Calculated properties

Task: estimate the r2SCAN+rVV10 result for the reaction In-O + H2 → In-H + H-O of one molecule with one In-O bond in amorphous InGaZnO4 (at one 2.18 Å bond picked as typical, with the attacked In bonded to 5 O, and the leaving O to 1 Ga, 1 Zn and 1 In at angles of 114° and 126° to the bond, at the transition state) (remark: a learned potential made the glass; reducing the cations instead may be far more favourable).
Answer: imaginary wavenumber with the rest of the glass held still 513 cm-1, distance from the attacked In to the leaving O 2.70 Å, distance from the attacked In to the molecule's attacking H 2.06 Å, distance from the molecule's attacking H to the transferred H 0.96 Å and distance from the leaving O to the transferred H 1.21 Å

Task: estimate the r2SCAN+rVV10 result for the reaction Se-Se + CH3OH → Se-OCH3 + H-Se of one molecule with one Se-Se bond in GeSe₂ with an amorphous structure (at one 2.36 Å bond picked for a low transition state, with the attacked Se bonded to 1 Ge and 1 Se, and the leaving Se to 1 Se and 1 Ge at an angle of 101° to the bond, at the transition state) (remark: a learned potential made the glass; a higher saddle may lie on the way).
Answer: imaginary wavenumber with the rest of the glass held still 355 cm-1, distance from the attacked Se to the leaving Se 3.74 Å, distance from the attacked Se to the molecule's O 1.91 Å, distance from the molecule's O to the transferred H 1.21 Å and distance from the leaving Se to the transferred H 1.75 Å

Task: estimate the r2SCAN+rVV10 result for the reaction Si-O + H2S → Si-SH + H-O of one molecule with one Si-O bond in amorphous La2Si2O7 (at one 1.61 Å bond picked for a low transition state, with the attacked Si bonded to 4 O, and the leaving O to 1 Si and 2 La at angles of 99° and 109° to the bond, at the transition state) (remark: a learned potential made the glass; other bonds change too; the attacked bond doesn't fully break).
Answer: imaginary wavenumber with the rest of the glass held still 1002 cm-1, distance from the attacked Si to the leaving O 1.64 Å, distance from the attacked Si to the molecule's S 2.81 Å, distance from the molecule's S to the transferred H 1.61 Å and distance from the leaving O to the transferred H 1.33 Å

Task: estimate the r2SCAN+rVV10 result for the reaction Ta-O + H2S → Ta-SH + H-O of one molecule with one Ta-O bond in amorphous Ta2O5 (at one 1.9 Å bond picked as typical, with the attacked Ta bonded to 6 O, and the leaving O to 2 Ta at an angle of 141° to the bond, at the transition state) (remark: a learned potential made the glass; other bonds change too; the attacked bond doesn't fully break).
Answer: imaginary wavenumber with the rest of the glass held still 563 cm-1, distance from the attacked Ta to the leaving O 1.99 Å, distance from the attacked Ta to the molecule's S 2.53 Å, distance from the molecule's S to the transferred H 1.50 Å and distance from the leaving O to the transferred H 1.33 Å